Computed values

Within r2SCAN meta-GGA, S at the (11-23)[1-100] symmetric tilt grain boundary in hcp Ru (substituting for Ru 0.6 Å from the boundary plane, one solute atom per 0.83 nm²) (remark: this method missed its lab check) is found to have a segregation energy from a substitutional site in bulk Ru (negative if bound) of -2.15 eV.